First-principles data

vdW-DF2 gives ZrHf2O (Cmmm) a calculated band gap of 0.00 eV.
HSEsol predicts that SiGe (Pmma) has a calculated band gap of 0.85 eV. In the lab, Si0.5Ge0.5 (alloy, amorphous) shows an optical gap of 1.43 eV (film, hydrogenated a-Si,Ge:H, about 50 at.% Ge, magnetron sputtered, Tauc plot).
SevenNet-l3i5 (machine-learned potential) predicts that WPt2Cu (P4/mmm) (remark: doubtful: it relaxed to a cell whose proportions differ from the given one's by over 8%) has an elastic constant C44 of 86.59 GPa, a Poisson's ratio (Hill average) of 0.330, a longitudinal speed of sound in a polycrystal of 4.310 km/s, a transverse speed of sound in a polycrystal of 2.173 km/s and an elastic Debye temperature of 295.2 K.
MN15-L gives B2NP (P3m1) an electron effective mass of 0.38 electron masses.
HSE06 gives CuAsSe (P-3m1) a lowest optical phonon at the zone centre (negative if imaginary) of 50.52 cm⁻¹.
optB88-vdW predicts that BaPtSb2 (P2/m) has a density of states within about 0.2 eV of the Fermi level of 0.157 states/eV per atom and a mean Fermi velocity of 5.241 10⁵ m/s.
PBEsol gives BaMg2Cu2 (I4/mmm) a lowest optical phonon at the zone centre (negative if imaginary) of 95.50 cm⁻¹.
PBEsol gives Sn3Si6C (Cm) a highest zone-centre vibration of the computed cell of 560.0 cm⁻¹.
N12 predicts that rock-salt CdS (Fm-3m) (+1% uniaxial strain along [110]) has an energy relative to the unstrained cell of 0.429 meV/atom and a uniaxial stress, positive in tension of 0.897 GPa.
PBEsol predicts that Ba3Cd3SbAs2H3 (R3) has a bulk modulus of 44 GPa.
HSE06 gives ScTi2Fe3 (P4/mmm) a volume of 13.3 Å³ per atom.
LDA gives CoNiCuAl3 (P3m1) (-0.8% biaxial strain in the (11-20) plane) a density of states within about 0.2 eV of the Fermi level of 0.411 states/eV per atom.
HSE06 gives Y2ZrAs3 (I4/mmm) a volume of 22.8 Å³ per atom.
optB88-vdW predicts that HfAuCu4 (F-43m) has a density of states within about 0.2 eV of the Fermi level of 0.504 states/eV per atom.
r2SCAN+rVV10 gives Mg6NPSb2 (Fm-3m) a calculated band gap of 1.07 eV.
PBEsol gives Ru2HfSi (P4/mmm) a bulk modulus of 246 GPa.